{"compound": "K2RhF8", "space_group": "C2/m", "method": "HSE06", "calculated direct gap E_g^dir [eV]": 2.16}
{"compound": "monoclinic K₃Pr₂PmO₆", "space_group": "#12", "method": "r2SCAN", "E_f [eV atom⁻¹]": -2.81}
{"compound": "monoclinic Yb₂YSbO₆", "space_group": "#14", "method": "r2SCAN", "reflectance at a wavelength of 450 nm [%]": 10, "reflectance at a wavelength of 550 nm [%]": 20, "reflectance at a wavelength of 633 nm [%]": 18, "reflectance at a wavelength of 650 nm [%]": 17}
{"compound": "CuGa3P2Se2", "space_group": "P-4m2", "method": "r2SCAN", "Cu-site V_zz [×10²¹ V/m²]": -1.99, "(V_xx − V_yy)/V_zz at the Cu site": 0.00, "modulus of the copper nuclear quadrupole coupling e²Qq/h [MHz]": 10.6, "highest Cu NQR frequency [MHz]": 5.29, "P-site V_zz [×10²¹ V/m²]": -0.167, "(V_xx − V_yy)/V_zz at the P site": 0.76}
{"compound": "Na3Mn4Te6", "space_group": "C2/m", "method": "r2SCAN+rVV10", "ħω_p [eV]": 1.75, "square root of the mean-square Fermi velocity [×10⁵ m/s]": 3.49, "ρ_0λ product [×10⁻¹⁶ Ω m²]": 60.0, "ω_p,min [eV]": 0.40, "highest plasma frequency ω_p in any direction [eV]": 2.19, "product of bulk resistivity and mean free path (ρ_0λ) along the optimal axis [×10⁻¹⁶ Ω m²]": 38.0}
{"compound": "orthorhombic Ru₃AlGe₂", "space_group": "#65", "method": "r2SCAN", "mean interband ε″ (800–2500 nm)": 9.7}
{"compound": "Ca3NiGa2", "space_group": "Pnma", "method": "r2SCAN", "NN Ni–Ga separation [Å]": 2.41, "NN Ca–Ni separation [Å]": 2.93, "NN Ca–Ga separation [Å]": 2.99}
{"compound": "triclinic MnAu₈Ga₂", "space_group": "#2", "method": "r2SCAN", "mean atomic volume [Å3/atom]": 17.6}